Computed values

r²SCAN+U predicts that monoclinic FeMn₂O₄ [C2/c] has a C11 of 219 GPa, a C12 of 154 GPa, a C13 of 132 GPa, a C22 of 218 GPa, a C23 of 131 GPa and a C33 of 205 GPa.

r2SCAN meta-GGA gives Ca2Pt3AuGe4 [P-4m2] a V_zz at the Au nucleus of 6.77 ×10²¹ V/m² and a η_Q(Au) of 0.00.

r²SCAN+rVV10 gives gold-197 Mössbauer spectra of rhombohedral AuK₂AsI₆ [R3] a ΔE_Q(Au) of 4.75 mm/s, a V_zz at the Au nucleus of 44.8 ×10²¹ V/m² and a η_Q(Au) of 0.00.

r²SCAN+U gives orthorhombic CaNi₂O₁₀P₂ [Fddd] an abs(C_Q) for Ni of 48.0 MHz, a highest ν_NQR(Ni) of 24.2 MHz, a V_zz at the P nucleus of 0.75 ×10²¹ V/m² and a η_Q(P) of 0.48.

r2SCAN meta-GGA predicts that hexagonal AgIr₂Mg₃Y₃ [P-62m] has a V_zz at the Ir nucleus of 16.3 ×10²¹ V/m², a η_Q(Ir) of 0.00, an abs(C_Q) for Ir of 321 MHz and a highest ν_NQR(Ir) of 161 MHz.

r²SCAN with spin–orbit coupling gives cubic IrCoY₂ [Fm-3m] a magnetocrystalline anisotropy energy per unit volume of -18.6 MJ/m³ and an E_MCA of -9.2 meV per magnetic atom.

r2SCAN meta-GGA gives orthorhombic PdNi₃V₂ [Pmm2] a universal anisotropy of 2.8.

r2SCAN meta-GGA predicts that monoclinic CuPtZr₂ [P2₁/m] has a V_zz at the Pt nucleus of 24.8 ×10²¹ V/m² and a η_Q(Pt) of 0.14.

r2SCAN meta-GGA gives tetragonal AgPt₆V [P4/mmm] a V_zz at the V nucleus of -0.59 ×10²¹ V/m², an abs(C_Q) for V of 0.748 MHz and a highest ν_NQR(V) of 0.160 MHz.

r²SCAN with HSE06 band edges predicts that O incorporated on the N sublattice (O_N) in rhombohedral ZrMgN₂ [R-3m] (remark: further charges may be stable) has a (+/0) thermodynamic transition level above the valence band edge of 2.04 eV.

r2SCAN meta-GGA predicts that monoclinic Ga₂Ca₃Sr₂ [C2/m] has a V_zz at the Sr nucleus of 2.93 ×10²¹ V/m², a η_Q(Sr) of 0.54, an abs(C_Q) for Sr of 21.6 MHz, a highest ν_NQR(Sr) of 3.52 MHz, a V_zz at the Ga nucleus of 6.04 ×10²¹ V/m² and a η_Q(Ga) of 0.89.

r2SCAN meta-GGA predicts that tetragonal CoLaSi [P4/nmm] (remark: With all its spins parallel, the crystal lies 3.3 meV per spin above this order in r2SCAN+rVV10, which is far less than in the model. So its spins don't follow the model, and none of these values can be relied on) has a Curie–Weiss θ of -46 K.

r²SCAN+rVV10 gives Pb (001) in contact with Sr-ended SrMoO₃ (001) a separation between the metal and substrate slabs of 3.22 Å.

DD-RSH-CAM gives interstitial H (Hᵢ) in chalcopyrite CdSiSb₂ a (+/-) thermodynamic transition level above the valence band edge of 0.33 eV and a (+/-) thermodynamic transition level below the conduction band edge of 0.61 eV.

HSE06 hybrid DFT gives interstitial Ni (Niᵢ) in a-O₆₀Y₄₀ (remark: this method missed its lab check; a learned potential made the glass; only 2 of 5 sites gave a value) a standard deviation over sites of the vertical charge transition level above the VBM, charge +1 to 0 of 0.10 eV.

r²SCAN+rVV10 predicts that orthorhombic Ba₄AsSe₂ [Cmcm] has a per-atom electron population of the occupied Se(4p) states of 5.4 and a VBM-referenced center of mass of the occupied Se 4p partial DOS of -3.44 eV.

HSE06 with spin–orbit coupling gives electrons in Ge3TeSe2 [P21/m] a max. power factor/τ (T = 300 K) of 17 ×10¹⁰ W/(m K² s), a max. power factor/τ (T = 600 K) of 46 ×10¹⁰ W/(m K² s) and a max. power factor/τ (T = 900 K) of 74 ×10¹⁰ W/(m K² s).

r2SCAN meta-GGA gives gold-197 Mössbauer spectra of orthorhombic AuAg₃La₄ [Pmm2] a ΔE_Q(Au) of 1.92 mm/s, a V_zz at the Au nucleus of 18.1 ×10²¹ V/m² and a η_Q(Au) of 0.10.

r²SCAN with spin–orbit coupling gives rhombohedral ZnCo₃Zr₂ [R-3m] a m_orb(Zr) for M ∥ c of -0.012 Bohr magnetons and an orbital moment μ_L of Zr for spins parallel to the a axis of -0.024 Bohr magnetons.

r²SCAN with spin–orbit coupling predicts that rhombohedral Ir₃MnY₂ [R-3m] has a m_orb(Y) for M ∥ c of -0.014 Bohr magnetons, a m_orb(Mn) for M ∥ c of 0.020 Bohr magnetons, a m_orb(Ir) for M ∥ c of -0.023 Bohr magnetons, an orbital moment μ_L of Y for spins parallel to the a axis of 0.003 Bohr magnetons and an orbital moment μ_L of Ir for spins parallel to the a axis of -0.018 Bohr magnetons.

r2SCAN meta-GGA predicts that monoclinic Ga₃IrSc₃ [C2/m] has a V_zz at the Ir nucleus of -19.9 ×10²¹ V/m², a η_Q(Ir) of 0.52, an abs(C_Q) for Ir of 392 MHz and a highest ν_NQR(Ir) of 204 MHz.

r²SCAN with HSE06 band edges gives F on O's site in YOF [Pnma] (in the growth that favours it most) (remark: further charges may be stable) a defect formation energy ΔH_D,q (q = +1, E_F = E_V) of -4.49 eV, a defect formation energy ΔH_D,q (q = 0, E_F = E_V) of 0.95 eV and a defect formation energy ΔH_D,q (q = -1, E_F = E_V) of 6.58 eV.

r²SCAN+rVV10 gives SiSe2 [I-42d] a square root of the c-axis mean-square displacement (MSD) of Si at 298 K of 0.095 Å, a root-mean-square displacement of silicon perpendicular to the c axis at 298 K of 0.098 Å, a square root of the c-axis mean-square displacement (MSD) of Se at 298 K of 0.118 Å and a root-mean-square displacement of selenium perpendicular to the c axis at 298 K of 0.106 Å.

r2SCAN meta-GGA predicts that orthorhombic Ir₂RuY₅ [Pbam] has an abs(C_Q) for Ir of 140 MHz and a highest ν_NQR(Ir) of 70.8 MHz.

HSE06 with spin–orbit coupling gives conduction electrons in 57R-silicon carbide [R3m] a Seebeck coefficient S at room temperature and doping concentration 1e+18 cm⁻³ of -448 μV K⁻¹, a Seebeck coefficient S at room temperature and doping concentration 1e+19 cm⁻³ of -250 μV K⁻¹, a Seebeck coefficient S at room temperature and doping concentration 1e+20 cm⁻³ of -75 μV K⁻¹ and a Seebeck coefficient S at room temperature and doping concentration 1e+21 cm⁻³ of -40 μV K⁻¹.

r²SCAN with spin–orbit coupling predicts that NbMn2Ni9 [P4/mmm] has a magnetocrystalline anisotropy energy per unit volume of -0.14 MJ/m³ and an E_MCA of -0.021 meV per magnetic atom.

r2SCAN meta-GGA gives the LaZr/amorphous SiO₂ interface (remark: a learned potential made the glass) an unrelaxed work of adhesion of 2.027 J m⁻².

r2SCAN meta-GGA gives iridium-193 Mössbauer spectra of hexagonal Al₂Ir₃La [P6/mmm] a ΔE_Q(Ir) of -3.39 mm/s, a V_zz at the Ir nucleus of -19.4 ×10²¹ V/m² and a η_Q(Ir) of 0.92.

r²SCAN+U predicts that tetragonal FeCoCuF₆ [P4₂nm] has a root-mean-square displacement of iron perpendicular to the c axis at 298 K of 0.090 Å.

r²SCAN+U predicts that CrVMoO7 [P-1] (at 300 K) has a 4ph percentage of the scattering rate of heat-carrying modes of 11 and a percentage contribution of tunneling to thermal conductivity of 12.

r2SCAN meta-GGA gives monoclinic AgPtSr₅ [P2₁/m] a V_zz at the Pt nucleus of 4.70 ×10²¹ V/m² and a η_Q(Pt) of 0.71.

r²SCAN with spin–orbit coupling gives tetragonal Pt₅FeP [P4/mmm] a m_orb(Fe) for M ∥ c of 0.006 Bohr magnetons and an orbital moment μ_L of Fe for spins parallel to the a axis of 0.044 Bohr magnetons.